Simulation summary

gaseous GeMe3(OSiH3), name: trimethyl(siloxy)germane | CCSD(T)//ωB97X-D3(BJ) (remark: not checked against measurements) | IE_v: 10.14 eV | adiabatic ionisation potential (AIP): 9.30 eV